Simulation summary

Formula & Symmetry & Functional & Result \\
\hline
YSc2Rh & Cmcm & r2SCAN & Sc–Rh nearest-neighbor distance 2.69 Å; Y–Rh nearest-neighbor distance 2.94 Å \\
La$_{6}$Pt$_{5}$Au & C2/m, No. 12 & r2SCAN & La–Pt nearest-neighbor distance 2.93 Å; La–Au nearest-neighbor distance 3.11 Å \\
FeI$_{2}$Cl$_{2}$ & Cmmm, No. 65 & r2SCAN+U+rVV10 & Fe–Cl nearest-neighbor distance 2.34 Å; Fe–I nearest-neighbor distance 2.91 Å \\
CaNb$_{4}$Se$_{8}$ & C2/m, No. 12 & r2SCAN & Nb–Se nearest-neighbor distance 2.55 Å; Ca–Se nearest-neighbor distance 2.87 Å \\